With r²SCAN+rVV10, we obtain for a shorted capacitor of polar (Pca21) Hf0.5Zr0.5O2 (111) between Ru(0001) electrodes (6 cation planes thick, ordered alloy, hcp Ru strained to fit the film, abrupt single-domain model, polarization counted from cubic fluorite, polarized from bottom to top, with one added H atom in the top electrode, one per 45 Å², neutral cell, planes counted from the interface that the polarization points away from) (remark: not checked against measurements) a polar cation–anion off-centring along the film normal in cation layer 1 of 0.16 Å, a polar cation–anion off-centring along the film normal in cation layer 2 of 0.19 Å, a polar cation–anion off-centring along the film normal in cation layer 3 of 0.18 Å, a polar cation–anion off-centring along the film normal in cation layer 4 of 0.18 Å, a polar cation–anion off-centring along the film normal in cation layer 5 of 0.18 Å and a polar cation–anion off-centring along the film normal in cation layer 6 of 0.23 Å.

Calculations on a shorted capacitor of wurtzite Al0.67Sc0.33N (0001) between Ti-ended TiN(111) electrodes (16 cation planes thick, ordered alloy with zigzag chains of the rarer cation, rock-salt TiN strained to fit the film, abrupt single-domain model, planes counted from the interface that the polarization points away from) with r²SCAN+rVV10 (remark: not checked against measurements; the electrode is strained by up to 5.6%) yield a polar cation–anion off-centring along the film normal in cation layer 1 of 0.62 Å, a polar cation–anion off-centring along the film normal in cation layer 2 of 0.51 Å, a polar cation–anion off-centring along the film normal in cation layer 3 of 0.52 Å, a polar cation–anion off-centring along the film normal in cation layer 4 of 0.52 Å, a polar cation–anion off-centring along the film normal in cation layer 5 of 0.52 Å and a polar cation–anion off-centring along the film normal in cation layer 6 of 0.52 Å.

With r²SCAN+rVV10, we obtain for a shorted capacitor of wurtzite Al0.67Sc0.33N (0001) between Pt(111) electrodes (8 cation planes thick, ordered alloy with zigzag chains of the rarer cation, at -1% biaxial strain, fcc Pt strained to fit the film, abrupt single-domain model, planes counted from the interface that the polarization points away from) (remark: not checked against measurements) a polar cation–anion off-centring along the film normal in cation layer 1 of 0.45 Å, a polar cation–anion off-centring along the film normal in cation layer 2 of 0.55 Å, a polar cation–anion off-centring along the film normal in cation layer 3 of 0.55 Å, a polar cation–anion off-centring along the film normal in cation layer 4 of 0.55 Å, a polar cation–anion off-centring along the film normal in cation layer 5 of 0.55 Å and a polar cation–anion off-centring along the film normal in cation layer 6 of 0.54 Å.

With r²SCAN+rVV10, we obtain for a short-circuited ZrB2(0001)/GaN(0001)/ZrB2(0001) capacitor with a wurtzite film and B-terminated electrodes (abrupt single-domain model, 8 cation planes across the film, AlB2-type ZrB2 lattice-matched to the film by strain, polarization pointing toward higher plane numbers) (remark: not checked against measurements) a polar cation–anion off-centring along the film normal in cation layer 1 of 0.65 Å, a polar cation–anion off-centring along the film normal in cation layer 2 of 0.66 Å, a polar cation–anion off-centring along the film normal in cation layer 3 of 0.65 Å, a polar cation–anion off-centring along the film normal in cation layer 4 of 0.65 Å, a polar cation–anion off-centring along the film normal in cation layer 5 of 0.65 Å and a polar cation–anion off-centring along the film normal in cation layer 6 of 0.65 Å.

Calculations on a short-circuited Rh(001)/BaTiO3(001)/Rh(001) capacitor with a tetragonal P4mm film (16 cation planes thick, ending in TiO2 below and BaO above, fcc Rh strained to fit the film, abrupt single-domain model, polarized toward the top interface, reached by spontaneous reversal from the opposite polarity, planes counted from the interface that the polarization points away from) with r²SCAN+rVV10 (remark: not checked against measurements) yield a polar cation–anion off-centring along the film normal in cation layer 1 of 0.08 Å, a polar cation–anion off-centring along the film normal in cation layer 2 of 0.14 Å, a polar cation–anion off-centring along the film normal in cation layer 3 of 0.15 Å, a polar cation–anion off-centring along the film normal in cation layer 4 of 0.14 Å, a polar cation–anion off-centring along the film normal in cation layer 5 of 0.15 Å and a polar cation–anion off-centring along the film normal in cation layer 6 of 0.14 Å.

Calculations on the Ag(110)/wz-AlN(0001)/Ag(110) heterostructure under short-circuit conditions (MFM stack with abrupt interfaces, single-domain FE of 8 cation layers, FCC silver strained to the FE lattice, first layer at the contact with P directed away from the metal) with r²SCAN+rVV10 (remark: not checked against measurements; the electrode is strained by up to 7.0%; an electrode reconstructed) yield a polar cation–anion off-centring along the film normal in cation layer 1 of 0.54 Å, a polar cation–anion off-centring along the film normal in cation layer 2 of 0.56 Å, a polar cation–anion off-centring along the film normal in cation layer 3 of 0.56 Å, a polar cation–anion off-centring along the film normal in cation layer 4 of 0.56 Å, a polar cation–anion off-centring along the film normal in cation layer 5 of 0.56 Å and a polar cation–anion off-centring along the film normal in cation layer 6 of 0.57 Å.

With r²SCAN+rVV10, we obtain for a short-circuited NbN(111)/AlN(0001)/NbN(111) capacitor with a wurtzite film and N-terminated electrodes (NaCl-type NbN strained onto a film of 8 cation planes, sharp-interface monodomain model, first plane at the tail of the polarization vector) (remark: not checked against measurements; an electrode reconstructed) a polar cation–anion off-centring along the film normal in cation layer 1 of 0.52 Å, a polar cation–anion off-centring along the film normal in cation layer 2 of 0.57 Å, a polar cation–anion off-centring along the film normal in cation layer 3 of 0.57 Å, a polar cation–anion off-centring along the film normal in cation layer 4 of 0.57 Å, a polar cation–anion off-centring along the film normal in cation layer 5 of 0.57 Å and a polar cation–anion off-centring along the film normal in cation layer 6 of 0.57 Å.

With r²SCAN+rVV10, we obtain for the Pt(111)/wz-GaN(0001)/Pt(111) heterostructure under short-circuit conditions (MFM stack with abrupt interfaces, single-domain FE of 8 cation layers, FCC platinum strained to the FE lattice, first layer at the contact with P directed away from the metal) (remark: not checked against measurements) a polar cation–anion off-centring along the film normal in cation layer 1 of 0.59 Å, a polar cation–anion off-centring along the film normal in cation layer 2 of 0.64 Å, a polar cation–anion off-centring along the film normal in cation layer 3 of 0.64 Å, a polar cation–anion off-centring along the film normal in cation layer 4 of 0.64 Å, a polar cation–anion off-centring along the film normal in cation layer 5 of 0.64 Å and a polar cation–anion off-centring along the film normal in cation layer 6 of 0.64 Å.

With r²SCAN+rVV10, we obtain for a shorted capacitor of tetragonal (P4mm) PbZr0.5Ti0.5O3 (001) between SrO-ended SrIrO3(001) electrodes (17 cation planes thick, ending in (Zr,Ti)O2, ordered alloy, cubic perovskite SrIrO3 strained to fit the film, abrupt single-domain model, planes counted from the interface that the polarization points away from) (remark: not checked against measurements) a polar cation–anion off-centring along the film normal in cation layer 1 of 0.31 Å, a polar cation–anion off-centring along the film normal in cation layer 2 of 0.35 Å, a polar cation–anion off-centring along the film normal in cation layer 3 of 0.28 Å, a polar cation–anion off-centring along the film normal in cation layer 4 of 0.36 Å, a polar cation–anion off-centring along the film normal in cation layer 5 of 0.28 Å and a polar cation–anion off-centring along the film normal in cation layer 6 of 0.36 Å.

With r²SCAN+rVV10, we obtain for a short-circuited Ag(001)/KNbO3(001)/Ag(001) capacitor with a tetragonal P4mm film (16 cation planes thick, ending in NbO2 below and KO above, fcc Ag strained to fit the film, abrupt single-domain model, polarized toward the top interface, reached by spontaneous reversal from the opposite polarity, planes counted from the interface that the polarization points away from) (remark: not checked against measurements) a polar cation–anion off-centring along the film normal in cation layer 1 of 0.25 Å, a polar cation–anion off-centring along the film normal in cation layer 2 of 0.17 Å, a polar cation–anion off-centring along the film normal in cation layer 3 of 0.22 Å, a polar cation–anion off-centring along the film normal in cation layer 4 of 0.15 Å, a polar cation–anion off-centring along the film normal in cation layer 5 of 0.20 Å and a polar cation–anion off-centring along the film normal in cation layer 6 of 0.15 Å.

With r²SCAN+rVV10, we obtain for a short-circuited TiB2(0001)/Al0.75Sc0.25N(0001)/TiB2(0001) capacitor with a wurtzite film and Ti-terminated electrodes (8 cation planes thick, ordered alloy with zigzag chains of the rarer cation, AlB2-type TiB2 strained to fit the film, abrupt single-domain model, planes counted from the interface that the polarization points away from) (remark: not checked against measurements; the electrode is strained by up to 6.8%) a polar cation–anion off-centring along the film normal in cation layer 1 of 0.56 Å, a polar cation–anion off-centring along the film normal in cation layer 2 of 0.56 Å, a polar cation–anion off-centring along the film normal in cation layer 3 of 0.56 Å, a polar cation–anion off-centring along the film normal in cation layer 4 of 0.56 Å, a polar cation–anion off-centring along the film normal in cation layer 5 of 0.56 Å and a polar cation–anion off-centring along the film normal in cation layer 6 of 0.56 Å.

Calculations on a shorted capacitor of tetragonal (P4mm) KNbO3 (001) between Ir-ended IrAl(001) electrodes (17 cation planes thick, ending in NbO2, CsCl-type IrAl strained to fit the film, abrupt single-domain model, planes counted from the interface that the polarization points away from) with r²SCAN+rVV10 (remark: not checked against measurements; the electrode is strained by up to 6.1%) yield a polar cation–anion off-centring along the film normal in cation layer 1 of 0.01 Å, a polar cation–anion off-centring along the film normal in cation layer 2 of 0.11 Å, a polar cation–anion off-centring along the film normal in cation layer 3 of 0.12 Å, a polar cation–anion off-centring along the film normal in cation layer 4 of 0.08 Å, a polar cation–anion off-centring along the film normal in cation layer 5 of 0.12 Å and a polar cation–anion off-centring along the film normal in cation layer 6 of 0.07 Å.

With r²SCAN+rVV10, we obtain for a short-circuited Pd(001)/PbTiO3(001)/Pd(001) capacitor with a tetragonal P4mm film (17 cation planes thick, ending in TiO2, fcc Pd strained to fit the film, abrupt single-domain model, planes counted from the interface that the polarization points away from) (remark: not checked against measurements) a polar cation–anion off-centring along the film normal in cation layer 1 of 0.27 Å, a polar cation–anion off-centring along the film normal in cation layer 2 of 0.32 Å, a polar cation–anion off-centring along the film normal in cation layer 3 of 0.28 Å, a polar cation–anion off-centring along the film normal in cation layer 4 of 0.35 Å, a polar cation–anion off-centring along the film normal in cation layer 5 of 0.27 Å and a polar cation–anion off-centring along the film normal in cation layer 6 of 0.35 Å.

Calculations on the W(110)/wz-Al0.67Sc0.33N(0001)/W(110) heterostructure under short-circuit conditions (8 cation planes thick, ordered alloy with zigzag chains of the rarer cation, bcc W strained to fit the film, abrupt single-domain model, planes counted from the interface that the polarization points away from) with r²SCAN+rVV10 (remark: not checked against measurements) yield a polar cation–anion off-centring along the film normal in cation layer 1 of 0.55 Å, a polar cation–anion off-centring along the film normal in cation layer 2 of 0.52 Å, a polar cation–anion off-centring along the film normal in cation layer 3 of 0.52 Å, a polar cation–anion off-centring along the film normal in cation layer 4 of 0.52 Å, a polar cation–anion off-centring along the film normal in cation layer 5 of 0.52 Å and a polar cation–anion off-centring along the film normal in cation layer 6 of 0.52 Å.

Calculations on a shorted capacitor of wurtzite Al0.67Sc0.33N (0001) between Mo(110) electrodes (10 cation planes thick, ordered alloy with zigzag chains of the rarer cation, bcc Mo strained to fit the film, abrupt single-domain model, planes counted from the interface that the polarization points away from) with r²SCAN+rVV10 (remark: not checked against measurements) yield a polar cation–anion off-centring along the film normal in cation layer 1 of 0.54 Å, a polar cation–anion off-centring along the film normal in cation layer 2 of 0.51 Å, a polar cation–anion off-centring along the film normal in cation layer 3 of 0.51 Å, a polar cation–anion off-centring along the film normal in cation layer 4 of 0.52 Å, a polar cation–anion off-centring along the film normal in cation layer 5 of 0.51 Å and a polar cation–anion off-centring along the film normal in cation layer 6 of 0.51 Å.

Calculations on a shorted capacitor of tetragonal (P4mm) BaTiO3 (001) between RuO2-ended SrRuO3(001) electrodes (17 cation planes thick, ending in BaO, at -2% biaxial strain, cubic perovskite SrRuO3 strained to fit the film, abrupt single-domain model, planes counted from the interface that the polarization points away from) with r²SCAN+rVV10 (remark: not checked against measurements) yield a polar cation–anion off-centring along the film normal in cation layer 1 of 0.10 Å, a polar cation–anion off-centring along the film normal in cation layer 2 of 0.14 Å, a polar cation–anion off-centring along the film normal in cation layer 3 of 0.13 Å, a polar cation–anion off-centring along the film normal in cation layer 4 of 0.15 Å, a polar cation–anion off-centring along the film normal in cation layer 5 of 0.13 Å and a polar cation–anion off-centring along the film normal in cation layer 6 of 0.15 Å.

With r²SCAN+rVV10, we obtain for a short-circuited NbN(111)/Zn0.67Mg0.33O(0001)/NbN(111) capacitor with a wurtzite film and Nb-terminated electrodes (8 cation planes thick, ordered alloy with zigzag chains of the rarer cation, rock-salt NbN strained to fit the film, single domain, planes counted from the interface that the polarization points away from) (remark: not checked against measurements; an interface reacted) a polar cation–anion off-centring along the film normal in cation layer 1 of 0.83 Å, a polar cation–anion off-centring along the film normal in cation layer 2 of 0.59 Å, a polar cation–anion off-centring along the film normal in cation layer 3 of 0.59 Å, a polar cation–anion off-centring along the film normal in cation layer 4 of 0.59 Å, a polar cation–anion off-centring along the film normal in cation layer 5 of 0.59 Å and a polar cation–anion off-centring along the film normal in cation layer 6 of 0.57 Å.

Calculations on a shorted capacitor of wurtzite Al0.67Sc0.33N (0001) on Pt(111) and under Ti-ended TiN(111) (8 cation planes thick, ordered alloy with zigzag chains of the rarer cation, fcc Pt and rock-salt TiN strained to fit the film, abrupt single-domain model, polarized toward the top interface, planes counted from the interface that the polarization points away from) with r²SCAN+rVV10 (remark: not checked against measurements; the top electrode is strained by up to 5.6%) yield a polar cation–anion off-centring along the film normal in cation layer 1 of 0.43 Å, a polar cation–anion off-centring along the film normal in cation layer 2 of 0.50 Å, a polar cation–anion off-centring along the film normal in cation layer 3 of 0.50 Å, a polar cation–anion off-centring along the film normal in cation layer 4 of 0.50 Å, a polar cation–anion off-centring along the film normal in cation layer 5 of 0.50 Å and a polar cation–anion off-centring along the film normal in cation layer 6 of 0.50 Å.

With r²SCAN+rVV10, we obtain for a slab of hexagonal wurtzite AlN(0001) in contact on both sides with the (0001) surface of short-circuited rhenium electrodes (8 cation planes thick, hcp Re strained to fit the film, abrupt single-domain model, planes counted from the interface that the polarization points away from) (remark: not checked against measurements) a polar cation–anion off-centring along the film normal in cation layer 1 of 0.58 Å, a polar cation–anion off-centring along the film normal in cation layer 2 of 0.59 Å, a polar cation–anion off-centring along the film normal in cation layer 3 of 0.59 Å, a polar cation–anion off-centring along the film normal in cation layer 4 of 0.59 Å, a polar cation–anion off-centring along the film normal in cation layer 5 of 0.59 Å and a polar cation–anion off-centring along the film normal in cation layer 6 of 0.59 Å.

Calculations on a P4mm PbTiO3(001) ferroelectric capacitor with SrO-terminated SrMoO3(001) top and bottom electrodes in short circuit (17 cation planes thick, ending in TiO2, cubic perovskite SrMoO3 strained to fit the film, abrupt single-domain model, planes counted from the interface that the polarization points away from) with r²SCAN+rVV10 (remark: not checked against measurements) yield a polar cation–anion off-centring along the film normal in cation layer 1 of 0.27 Å, a polar cation–anion off-centring along the film normal in cation layer 2 of 0.31 Å, a polar cation–anion off-centring along the film normal in cation layer 3 of 0.25 Å, a polar cation–anion off-centring along the film normal in cation layer 4 of 0.31 Å, a polar cation–anion off-centring along the film normal in cation layer 5 of 0.25 Å and a polar cation–anion off-centring along the film normal in cation layer 6 of 0.31 Å.

Calculations on a P4mm PbTiO3(001) ferroelectric capacitor with RuO2-terminated SrRuO3(001) top and bottom electrodes in short circuit (17 cation planes thick, ending in PbO, cubic perovskite SrRuO3 strained to fit the film, abrupt single-domain model, with Sr in place of all the outermost cations at its top interface, polarized away from the top interface, planes counted from the interface that the polarization points away from) with r²SCAN+rVV10 (remark: not checked against measurements) yield a polar cation–anion off-centring along the film normal in cation layer 1 of 0.21 Å, a polar cation–anion off-centring along the film normal in cation layer 2 of 0.21 Å, a polar cation–anion off-centring along the film normal in cation layer 3 of 0.23 Å, a polar cation–anion off-centring along the film normal in cation layer 4 of 0.20 Å, a polar cation–anion off-centring along the film normal in cation layer 5 of 0.23 Å and a polar cation–anion off-centring along the film normal in cation layer 6 of 0.20 Å.

Calculations on a P4mm BaTiO3(001) ferroelectric capacitor with IrO2-terminated SrIrO3(001) top and bottom electrodes in short circuit (17 cation planes thick, ending in BaO, cubic perovskite SrIrO3 strained to fit the film, abrupt single-domain model, planes counted from the interface that the polarization points away from) with r²SCAN+rVV10 (remark: not checked against measurements) yield a polar cation–anion off-centring along the film normal in cation layer 1 of -0.01 Å, a polar cation–anion off-centring along the film normal in cation layer 2 of 0.07 Å, a polar cation–anion off-centring along the film normal in cation layer 3 of 0.06 Å, a polar cation–anion off-centring along the film normal in cation layer 4 of 0.07 Å, a polar cation–anion off-centring along the film normal in cation layer 5 of 0.06 Å and a polar cation–anion off-centring along the film normal in cation layer 6 of 0.07 Å.

With r²SCAN+rVV10, we obtain for a short-circuited HfN(111)/Al0.67Sc0.33N(0001)/HfN(111) capacitor with a wurtzite film and N-terminated electrodes (monodomain layer 8 cation planes thick, lower-fraction cation ordered into zigzag chains, abrupt junctions, B1-phase HfN strained to be commensurate with the layer, plane index rising toward the interface P points to) (remark: not checked against measurements; an electrode reconstructed) a polar cation–anion off-centring along the film normal in cation layer 1 of 0.46 Å, a polar cation–anion off-centring along the film normal in cation layer 2 of 0.48 Å, a polar cation–anion off-centring along the film normal in cation layer 3 of 0.48 Å, a polar cation–anion off-centring along the film normal in cation layer 4 of 0.48 Å, a polar cation–anion off-centring along the film normal in cation layer 5 of 0.48 Å and a polar cation–anion off-centring along the film normal in cation layer 6 of 0.48 Å.

Calculations on (001)-oriented polar orthorhombic Hf0.5Zr0.5O2 (space group Pca2_1) between short-circuited (110)-oriented molybdenum electrodes (8 cation planes thick, ordered alloy, bcc Mo strained to fit the film, abrupt single-domain model, polarization counted from cubic fluorite, with Nb in place of all the outermost cations and 1/2 O added for each outermost cation at its top interface, polarized away from the top interface, planes counted from the interface that the polarization points away from) with r²SCAN+rVV10 (remark: not checked against measurements) yield a polar cation–anion off-centring along the film normal in cation layer 1 of 0.00 Å, a polar cation–anion off-centring along the film normal in cation layer 2 of 0.24 Å, a polar cation–anion off-centring along the film normal in cation layer 3 of 0.26 Å, a polar cation–anion off-centring along the film normal in cation layer 4 of 0.26 Å, a polar cation–anion off-centring along the film normal in cation layer 5 of 0.27 Å and a polar cation–anion off-centring along the film normal in cation layer 6 of 0.27 Å.

With r²SCAN+rVV10, we obtain for a shorted capacitor of wurtzite Al0.67Sc0.33N (0001) between Al(111) electrodes (8 cation planes thick, ordered alloy with zigzag chains of the rarer cation, fcc Al strained to fit the film, abrupt single-domain model, with 1/3 O added for each outermost cation at its top interface, polarized away from the top interface, planes counted from the interface that the polarization points away from) (remark: not checked against measurements; an electrode reconstructed) a polar cation–anion off-centring along the film normal in cation layer 1 of 0.45 Å, a polar cation–anion off-centring along the film normal in cation layer 2 of 0.47 Å, a polar cation–anion off-centring along the film normal in cation layer 3 of 0.47 Å, a polar cation–anion off-centring along the film normal in cation layer 4 of 0.47 Å, a polar cation–anion off-centring along the film normal in cation layer 5 of 0.47 Å and a polar cation–anion off-centring along the film normal in cation layer 6 of 0.47 Å.

Calculations on a short-circuited WN(0001)/Al0.67Sc0.33N(0001)/WN(0001) capacitor with a wurtzite film and N-terminated electrodes (8 cation planes thick, ordered alloy with zigzag chains of the rarer cation, NiAs-type WN strained to fit the film, abrupt single-domain model, planes counted from the interface that the polarization points away from) with r²SCAN+rVV10 (remark: not checked against measurements; an electrode reconstructed) yield a polar cation–anion off-centring along the film normal in cation layer 1 of 0.46 Å, a polar cation–anion off-centring along the film normal in cation layer 2 of 0.53 Å, a polar cation–anion off-centring along the film normal in cation layer 3 of 0.52 Å, a polar cation–anion off-centring along the film normal in cation layer 4 of 0.52 Å, a polar cation–anion off-centring along the film normal in cation layer 5 of 0.52 Å and a polar cation–anion off-centring along the film normal in cation layer 6 of 0.51 Å.

Calculations on a shorted capacitor of wurtzite GaN (0001) between Cr(110) electrodes (8 cation planes thick, bcc Cr strained to fit the film, single domain, planes counted from the interface that the polarization points away from) with r²SCAN+rVV10 (remark: not checked against measurements; an interface reacted) yield a polar cation–anion off-centring along the film normal in cation layer 1 of 1.18 Å, a polar cation–anion off-centring along the film normal in cation layer 2 of 0.65 Å, a polar cation–anion off-centring along the film normal in cation layer 3 of 0.66 Å, a polar cation–anion off-centring along the film normal in cation layer 4 of 0.66 Å, a polar cation–anion off-centring along the film normal in cation layer 5 of 0.66 Å and a polar cation–anion off-centring along the film normal in cation layer 6 of 0.66 Å.

Calculations on a Pca2_1 Hf0.5Zr0.5O2(111) ferroelectric capacitor with Si-terminated CoSi2(111) electrodes under short-circuit boundary conditions (6 cation planes thick, ordered alloy, fluorite-type CoSi2 strained to fit the film, abrupt single-domain model, polarization counted from cubic fluorite, planes counted from the interface that the polarization points away from) with r²SCAN+rVV10 (remark: not checked against measurements) yield a polar cation–anion off-centring along the film normal in cation layer 1 of 0.13 Å, a polar cation–anion off-centring along the film normal in cation layer 2 of 0.18 Å, a polar cation–anion off-centring along the film normal in cation layer 3 of 0.17 Å, a polar cation–anion off-centring along the film normal in cation layer 4 of 0.17 Å, a polar cation–anion off-centring along the film normal in cation layer 5 of 0.17 Å and a polar cation–anion off-centring along the film normal in cation layer 6 of 0.22 Å.

With r²SCAN+rVV10, we obtain for a short-circuited Pt(001)/PbZr0.5Ti0.5O3(001)/Pt(001) capacitor with a tetragonal P4mm film (17 cation planes thick, ending in PbO, ordered alloy, fcc Pt strained to fit the film, abrupt single-domain model, planes counted from the interface that the polarization points away from) (remark: not checked against measurements) a polar cation–anion off-centring along the film normal in cation layer 1 of 0.51 Å, a polar cation–anion off-centring along the film normal in cation layer 2 of 0.32 Å, a polar cation–anion off-centring along the film normal in cation layer 3 of 0.46 Å, a polar cation–anion off-centring along the film normal in cation layer 4 of 0.34 Å, a polar cation–anion off-centring along the film normal in cation layer 5 of 0.46 Å and a polar cation–anion off-centring along the film normal in cation layer 6 of 0.35 Å.

With r²SCAN+rVV10, we obtain for a short-circuited TiN(111)/AlN(0001)/TiN(111) capacitor with a wurtzite film and N-terminated electrodes (NaCl-type TiN strained onto a film of 8 cation planes, sharp-interface monodomain model, first plane at the tail of the polarization vector) (remark: not checked against measurements; an electrode reconstructed) a polar cation–anion off-centring along the film normal in cation layer 1 of 0.57 Å, a polar cation–anion off-centring along the film normal in cation layer 2 of 0.61 Å, a polar cation–anion off-centring along the film normal in cation layer 3 of 0.59 Å, a polar cation–anion off-centring along the film normal in cation layer 4 of 0.59 Å, a polar cation–anion off-centring along the film normal in cation layer 5 of 0.59 Å and a polar cation–anion off-centring along the film normal in cation layer 6 of 0.59 Å.